Computed values

Stillinger-Weber (force field) predicts that ordered CdS₀.₈Te₀.₂ (I4̄) has a compression modulus of 57 GPa.

HSE12s gives Fe₇Co (Fm3̄m) a density of states within about 0.2 eV of the Fermi energy of 0.464 states/eV per atom, a spin polarization near E_F of -52.39 % and a maximum atom-resolved spin moment of 3.335 Bohr magnetons.

DFT-PBEsol gives CrCu₂ZnN (P4/mmm) (-4.5% equibiaxial strain in (001)) a V/N of 11 Å3/atom.

r²SCAN+rVV10 gives C₄H₉PO₄Te (Pc) a V/N of 12 Å3/atom.

HSE06+BSE predicts that RbAlSe₂O₈ (P3̄m1) (at p = 8 GPa) has a lowest direct exciton binding energy of 1.796 eV, a R(589 nm) of 6.914 % and an index of refraction at 589 nm of 1.714.

DFT (LDA) predicts that C₆H₂F₄O₂ (P2₁/c) has a calculated minimum vertical band gap of 2.713 eV.

M06-HF gives Au2AlGaSSe3 (P1) a calculated minimum vertical band gap of 8.027 eV.

N12 gives MnCo₄Ga₃ (Pmmm) (remark: doubtful: it includes the strain energy of another functional's geometry) a formation energy of -0.4 eV atom⁻¹.

AFQMC gives RbClF (I4/mmm) an E_coh per atom of 2.988 eV atom⁻¹.

GW (G₀W₀@HSE06) gives In2Al3PAs4 (Imm2) (+1% biaxial strain in the (001) plane) a calculated minimum vertical band gap of 2.079 eV.

hybrid DFT (HSE06) predicts that ordered Ga₀.₂Al₀.₈As₀.₄Sb₀.₆ (I4̄m2) (-1% equibiaxial strain in (001)) has a calculated minimum vertical band gap of 1.676 eV, a strain energy per atom of 1.775 meV/atom and a direction-averaged in-plane stress σ_ip (positive for tension) of -1.020 GPa.

evGW@r²SCAN predicts that CuCd₂GaS₄ (Pmn2₁) (remark: doubtful) has an imaginary part of the refractive index at 589 nm of 0.235.